Calculated properties

wurtzite gallium mononitride (space group P6$_{3}$mc, No. 186), cadmium-aluminum pair (Cd$_{\mathrm{Ga}}$–Al$_{\mathrm{Ga}}$), charge 0, spin 1/2, about Cs symmetry, nucleus: Ga with 4 N at 1.94 to 1.95 Å, 1.95 Å from the atom with the most spin by r²SCAN on HSE06 geometries (remark: the isotropic part lacks core polarization; in a test radical the isotropic part was over 25% off the all-electron value) -> isotropic hyperfine parameter a(⁶⁹Ga) -73.5 MHz, ⁶⁹Ga anisotropic hyperfine parameter b (A∥ = a + 2b) 1.60 MHz